First-principles data

Formula, Space group, Method, Remark, Formation energy [eV per atom]
tetragonal ordered PtSi₀.₂₅Ge₀.₇₅, "I4mm, #107", DFT (r2SCAN), doubtful: it includes the strain energy of another functional's geometry, -0.43